DFT results

With DD-r2SCAN, we obtain for La substituting for Hf next to C substituting for O in m-HfO2 (most stable geometry for each charge state) (remark: not checked against measurements) a defect relaxation volume in charge state -2 at EF = E_VBM of 22.3 Å³ and a charge-state -2 relaxation volume, Fermi level pinned to the conduction band edge of 19.8 Å³. With r²SCAN, we obtain for C on O's site next to Sc on Hf's site in HfZrO4 (Pc) (an ordered alloy, in its lowest form at each charge) (remark: the spin is unsure; not checked against measurements) a defect relaxation volume in charge state +1 at EF = E_VBM of 3.6 Å³, a charge-state +1 relaxation volume, Fermi level pinned to the conduction band edge of 5.7 Å³, a sensitivity of the defect formation energy to biaxial tensile strain in the (001) plane, charge state +1, electron chemical potential at the VBM of -57 meV/% and a formation energy change per unit tensile strain under [100] uniaxial stress, q = +1, EF at the valence band maximum of 21 meV/%.